When SiC (P3m1) (+2.25% shear strain between [11-20] and [0001]) is calculated with GGA-PBEsol, the lowest photon energy hν with α ≥ 10 μm⁻¹ is 4.484 eV, the reflectivity at 589 nm is 23.02 %, the refractive index at a wavelength of 589 nm is 2.844, the k at 589 nm is 0.000, the refractive index at a wavelength of 193 nm is 4.030 and the k at 193 nm is 2.087. In the lab, unstrained SiC (phase not stated) shows a refractive index of 2.67 (at 589 nm).
When MgGa2SnN4 (Pmm2) is calculated with HSE, the calculated energy band gap is 1.76 eV.
When YSc2Pd3 (P4/mmm) (under biaxial strain of -0.8% in the (001) plane) is calculated with PET-MAD-S 1.6 (machine-learned potential), the volume per atom is 18.9 Å3/atom.
When hcp Ar (at 1 GPa) is calculated with r2SCAN+D3(BJ), the volume per atom is 31.3 Å3/atom.